Calculated properties

Q: What does HISS give for near-interface oxygen vacancy in a-Al₂O₃/a-InGaZn₄O₇ (d = 2.1 Å from interface 2 into a-Al₂O₃, local coordination 3 × Al, EF = EV (a-InGaZn₄O₇), μ ref. O₂ molecule) (remark: one site in one model; a nearby site is lower; a lower state of another sort isn't counted; a lower structure may be missing; not checked against measurements)?
A: The formation energy (q = +2) is -0.67 eV.